Simulation summary

S-doped Σ13 (510)[001] symmetric tilt grain boundary of bcc Mo, interstitially segregated, 3.95 solute atoms per square nanometre
functional: r²SCAN
shortest S-Mo distance: 2.40 Å
Bader charge of the S solute: -1.17 e
expansion normal to the boundary, relative to the clean one: 0.32 Å